According to HSE06 on r2SCAN geometries, an In atom (bonded to 6 O at 2.12 to 2.23 Å) (the higher in coupling of 2 such) in glassy In2O3 (pristine structure from quench run 6) (remark: such values missed their lab check, which had only other elements; a learned potential made the glass) has a ¹¹⁵In NQCC (C_Q) of 102 MHz.